Computed values

| compound | space group | experiment | theory | result |
|---|---|---|---|---|
| RbMo3Cl7 | C2/c | - | r2SCAN+U+rVV10 | ρ 3.52 g cm⁻³; E_compound − E_competing phases 274 meV/atom |
| chalcopyrite ZnSiN2 | - | - | r2SCAN meta-GGA | ρ 4.93 g cm⁻³; E_compound − E_competing phases 7 meV/atom; cohesive energy per atom 4.89 eV/atom |
| Pb3In2Cd | Cmmm, #65 | - | r2SCAN meta-GGA | ρ 9.41 g cm⁻³; cohesive energy per atom 2.35 eV/atom; DOS at the Fermi level 0.48 per eV per atom |
| Li2CeAs2 | P-3m1 | - | r2SCAN meta-GGA | ρ 4.68 g cm⁻³; E_compound − E_competing phases 12 meV/atom; cohesive energy per atom 3.72 eV/atom |
| GaSrAsO | P6_3mc, #186 | - | r2SCAN meta-GGA | ρ 4.97 g cm⁻³; E_compound − E_competing phases -87 meV/atom; cohesive energy per atom 4.39 eV/atom |
| ZnInAlTe4 | I-4 | - | r2SCAN meta-GGA | ρ 5.23 g cm⁻³; E_compound − E_competing phases 1 meV/atom; cohesive energy per atom 2.90 eV/atom |
| SnVTiC | P6_3mc, #186 | - | r2SCAN+rVV10 | ρ 6.78 g cm⁻³; E_compound − E_competing phases 21 meV/atom; cohesive energy per atom 5.87 eV/atom; DOS at the Fermi level 0.54 per eV per atom |
| Pt2Pd3 | I4/mmm, #139 | - | GGA-PBEsol | ρ 16.03 g cm⁻³; E_compound − E_competing phases 13 meV/atom; DOS at the Fermi level 2.05 per eV per atom |
| GaCdSbS | R3m, #160 | - | r2SCAN meta-GGA | ρ 5.14 g cm⁻³; E_compound − E_competing phases 13 meV/atom; cohesive energy per atom 2.86 eV/atom |
| PrVO4 | I41/amd | density = 4820 kg/m³ | r2SCAN meta-GGA | ρ 4.77 g cm⁻³; E_compound − E_competing phases -255 meV/atom |
| B2 CdSc | - | - | r2SCAN meta-GGA | ρ 5.99 g cm⁻³; E_compound − E_competing phases -66 meV/atom; cohesive energy per atom 2.87 eV/atom; DOS at the Fermi level 0.80 per eV per atom |
| CrK2OF5 | Cmcm, #63 | - | r2SCAN+U | ρ 2.97 g cm⁻³; E_compound − E_competing phases 52 meV/atom |
| LiSc5In3 | P63/mcm | - | r2SCAN meta-GGA | ρ 4.70 g cm⁻³; E_compound − E_competing phases 10 meV/atom; cohesive energy per atom 3.66 eV/atom; DOS at the Fermi level 0.55 per eV per atom |
| La2UTc2 | C2/c | - | r2SCAN+rVV10 | ρ 9.64 g cm⁻³; cohesive energy per atom 5.66 eV/atom; DOS at the Fermi level 0.98 per eV per atom |
| K2Cu3US5 | Cmcm | - | r2SCAN+rVV10 | ρ 4.70 g cm⁻³; E_compound − E_competing phases -21 meV/atom; cohesive energy per atom 4.39 eV/atom; DOS at the Fermi level 0.32 per eV per atom |
| Hf3LiH8 | Pm-3m, #221 | - | r2SCAN meta-GGA | ρ 9.04 g cm⁻³; E_compound − E_competing phases -1 meV/atom; cohesive energy per atom 3.82 eV/atom; DOS at the Fermi level 0.14 per eV per atom |
| HfSrN2 | P4/nmm, #129 | - | r2SCAN+rVV10 | ρ 7.38 g cm⁻³; E_compound − E_competing phases 16 meV/atom; cohesive energy per atom 6.24 eV/atom |
| Zr2Y3N4 | P-3m1, #164 | - | rev-vdW-DF2 | ρ 6.18 g cm⁻³; E_compound − E_competing phases 39 meV/atom; DOS at the Fermi level 0.50 per eV per atom |
| Ru2Sc7Te2 | Imm2, #44 | - | HSE06 hybrid DFT | ρ 5.31 g cm⁻³; E_compound − E_competing phases 47 meV/atom |
| GaFe4 | I4/m, #87 | - | r2SCAN meta-GGA | ρ 7.98 g cm⁻³; E_compound − E_competing phases 69 meV/atom; cohesive energy per atom 4.34 eV/atom; DOS at the Fermi level 0.62 per eV per atom |
| PrRh5P2 | Immm | - | r2SCAN meta-GGA | ρ 9.55 g cm⁻³; E_compound − E_competing phases 0 meV/atom; DOS at the Fermi level 0.56 per eV per atom |
| CdAg3 | I4/mmm, #139 | - | r2SCAN meta-GGA | ρ 10.09 g cm⁻³; E_compound − E_competing phases -4 meV/atom; cohesive energy per atom 2.47 eV/atom; DOS at the Fermi level 0.26 per eV per atom |
| Sn2Te5 | C2/m | - | r2SCAN meta-GGA | ρ 6.22 g cm⁻³; E_compound − E_competing phases 53 meV/atom; cohesive energy per atom 2.66 eV/atom; DOS at the Fermi level 0.55 per eV per atom |
| Rb3NbO8 | I-42m, #121 | - | r2SCAN meta-GGA | ρ 3.95 g cm⁻³; E_compound − E_competing phases 80 meV/atom; cohesive energy per atom 4.14 eV/atom |
| Mn7SnN2 | P4/mmm | - | r2SCAN meta-GGA | ρ 6.71 g cm⁻³; E_compound − E_competing phases -2 meV/atom; cohesive energy per atom 3.87 eV/atom; DOS at the Fermi level 0.47 per eV per atom |
| RuRhGa2 | Fm-3m | - | r2SCAN meta-GGA | ρ 10.61 g cm⁻³; E_compound − E_competing phases -10 meV/atom; cohesive energy per atom 4.93 eV/atom; DOS at the Fermi level 0.25 per eV per atom |
| DyNaCl4 | P-1, #2 | - | r2SCAN+rVV10 | ρ 3.73 g cm⁻³; E_compound − E_competing phases 0 meV/atom |
| Mn4RhS8 | R3m | - | r2SCAN meta-GGA | ρ 3.94 g cm⁻³; E_compound − E_competing phases 33 meV/atom; cohesive energy per atom 4.04 eV/atom; DOS at the Fermi level 0.30 per eV per atom |
| InCa | Pm-3m, #221 | - | r2SCAN+rVV10 | ρ 4.62 g cm⁻³; E_compound − E_competing phases 8 meV/atom; cohesive energy per atom 3.01 eV/atom; DOS at the Fermi level 0.42 per eV per atom |
| SrCuV2O7 | Pnma | - | r2SCAN+U | ρ 4.14 g cm⁻³; E_compound − E_competing phases 8 meV/atom |
| S4N2 | P4_2nm, #102 | S4N2 (phase not stated): density = 2.21 g/cm³ | r2SCAN+rVV10 | ρ 2.24 g cm⁻³; E_compound − E_competing phases 435 meV/atom; cohesive energy per atom 3.21 eV/atom |
| Al4Ga4Mn4Y | I4/mmm, #139 | - | r2SCAN meta-GGA | ρ 5.70 g cm⁻³; E_compound − E_competing phases 53 meV/atom; cohesive energy per atom 3.62 eV/atom; DOS at the Fermi level 0.46 per eV per atom |